Simulation summary

| formula | case | functional | remark | net spin magnetic moment in charge state +1 [μ_B] | max. Hirshfeld spin per atom (La, q = +1) [μ_B] |
|---|---|---|---|---|---|
| O vacancy with 2 added H atoms near the amorphous La$_{2}$O$_{3}$/amorphous SiO$_{2}$ interface | 1.8 Å deep in a-La$_{2}$O$_{3}$, measured from interface 1 | hybrid DFT (HSE06) | one site in one model | 1 | 0.21 |